First-principles data

Task: estimate the rev-vdW-DF2 result for F4NaP in R-3m, no. 166.
Answer: hole mass (harmonic mean over directions) 3.553 m_e

Q: What does r²SCAN give for strontium aluminum niobate (Sr2AlNbO6) in P4/mmm, no. 123 ((100) biaxial strain, ε_∥ = -3%, ε_⊥ = 0) (remark: doubtful)?
A: The hole mass (harmonic mean over directions) is 1.241 m_e.

Task: estimate the PBE result for a sheet of BiSbSe2Te.
Answer: hole mass (harmonic mean over directions) 0.627 m_e

Q: What does GLLB-SC give for cadmium diphosphide (CdP2) in I4_122, no. 98 (shear strain of +4.5% between the [110] and [001] directions)?
A: The hole mass (harmonic mean over directions) is 0.547 m_e.

Task: estimate the r²SCAN+rVV10 result for Ge2HfMgO5 in P3m1, no. 156.
Answer: hole mass (harmonic mean over directions) 4.286 m_e

Task: estimate the GLLB-SC result for zinc-blende cadmium telluride in F-43m, no. 216 (under an applied pressure of 4 GPa).
Answer: hole mass (harmonic mean over directions) 0.210 m_e
In the lab, CdTe (zincblende, F-43m) at ambient pressure shows a hole mass of 0.63 m_e (300 K).

Q: What does PBE give for orthorhombic magnesium silicon nitride ((010) plane strained biaxially by +1%)?
A: The hole mass (harmonic mean over directions) is 1.458 m_e, the energy relative to the unstrained cell is 1.850 meV/atom and the mean in-plane stress, positive in tension is 2.857 GPa.

Task: estimate the PBE result for a sheet of tin bismuth indium telluride (SnBiInTe4) (-0.75% in-plane biaxial strain) (remark: doubtful: the gap is so narrow that the bands may be inverted).
Answer: hole mass (harmonic mean over directions) 0.260 m_e